## orthorhombic ordered Hf0.75Ti0.25N (Pmm2, No. 25)
r²SCAN results
formation energy: -1.83 eV per atom

## monoclinic CdAsS2Br (C2/m, No. 12)
r2SCAN+D4 results
formation energy: -0.62 eV per atom

## tetragonal FrK2TaO4 (I-42m, No. 121)
PBEsol results
formation energy: -2.25 eV per atom

## hexagonal Mg4IrPdGe2 (P-6m2, No. 187)
MACE-MPA-0 (machine-learned potential) results
formation energy: -0.44 eV per atom

## trigonal HfSn2S5Se (P3m1, No. 156)
RPA@r2SCAN results
remark: doubtful: it includes the strain energy of another functional's geometry
formation energy: -0.94 eV per atom

## trigonal AlSiO3 (P-31m, No. 162)
MACE-MPA-0+D3(BJ) (machine-learned potential) results
formation energy: -2.74 eV per atom

## HgIn4As4S (R3m)
SevenNet-0+D3(BJ) (machine-learned potential) results
formation energy: -0.19 eV per atom

## cubic Sr2AgGa (Fm-3m, No. 225)
revTPSS results
formation energy: -0.23 eV per atom

## In2Al3P2As3 (R3m)
r²SCAN results
formation energy: -0.52 eV per atom

## orthorhombic Hf2TaSn (Ama2, No. 40)
PET-OMat-S (machine-learned potential) results
formation energy: -0.13 eV per atom

## tetragonal BaMgPtGe2 (I-4m2, No. 119)
optB88-vdW results
formation energy: -0.67 eV per atom

## trigonal Ca2MgSe3 (P-3m1, No. 164)
LDA results
formation energy: -1.91 eV per atom

## hexagonal Rh2Cu3Al3 (P-62m, No. 189)
HSE06 results
remark: doubtful: it includes the strain energy of another functional's geometry
formation energy: -0.62 eV per atom

## orthorhombic ordered Zn0.5Cd0.5Se0.25Te0.75 (Amm2, No. 38)
PBEsol results
formation energy: -0.42 eV per atom

## rhombohedral CuGaC4PN3 (R3m, No. 160)
LDA results
formation energy: 0.57 eV per atom

## cubic LiScNiSi (F-43m, No. 216)
RPA@r2SCAN results
remark: doubtful: it includes the strain energy of another functional's geometry
formation energy: -0.62 eV per atom

## tetragonal Ag2HgO4 (I4_1/a, No. 88)
N12 results
formation energy: -0.01 eV per atom

## hexagonal BaHfAs2 (P6_3/mmc, No. 194)
PET-OMat-S (machine-learned potential) results
formation energy: -1.04 eV per atom

## InGaBAlP4 (Pm)
PET-OMAD-S (machine-learned potential) results
formation energy: -0.19 eV per atom

## tetragonal ordered KMg0.5Cd0.5P (P-4m2, No. 115)
vdW-DF-C09 results
formation energy: -0.61 eV per atom

## MgZn3Si2S8 (R-3m)
AM05 results
remark: doubtful: it includes the strain energy of another functional's geometry
formation energy: -0.58 eV per atom

## trigonal ordered Al0.25Ga0.75SF (P3m1, No. 156)
PBEsol+D3 results
formation energy: -1.67 eV per atom

## tetragonal SrAu4ZnIn (I-4m2, No. 119)
SevenNet-l3i5 (machine-learned potential) results
formation energy: -0.46 eV per atom

## hexagonal AgHfZn4 (P6/mmm, No. 191)
r²SCAN results
formation energy: -0.15 eV per atom